First-principles data

With hybrid DFT (HSE06), we obtain for MnPtCoGe (F-43m) (remark: without LO-TO splitting) a highest zone-center phonon frequency of 238 cm-1.
Calculations on Cu2HgSnSeTe3 (Cm, monoclinic) with SevenNet-0 (machine-learned potential) (remark: without LO-TO splitting) yield a highest zone-center phonon frequency of 176 cm-1.